First-principles data

## N–Au pair (neutral atoms, isolated), projectile: Au, target: N at rest, energy: lab frame, scattering: classical, potential: repulsive part, state: lowest found
scalar-relativistic r²SCAN results
remark: not checked against measurements
S$_n$ at 1506 eV: 529 eV Å²
S$_n$ at 4519 eV: 976 eV Å²
S$_n$ at 15062 eV: 1700 eV Å²
S$_n$ at 45186 eV: 2430 eV Å²

## AlN(10-10), with one OH on each top Al and one H on each top N, after adsorbing 4.3 HCl per nm², 0.93 nm² supercell
r²SCAN+rVV10 results
remark: a rebuilt layer, which a real surface needn't reach; the starting surface has a lower form
q_N from Bader analysis before modification, averaged over surface N that will bond to 1 added H: -2.40 e
mean net atomic charge (Bader) after modification, surface N with 1 added H neighbors: -2.00 e
⟨d(N–Al)⟩ of the intact back bonds before modification for surface N bonded to 1 of the added H atoms: 1.883 Å
d$_{bb}$(N–Al), mean over intact back bonds, after modification, surface N bonded to 1 added H: 1.888 Å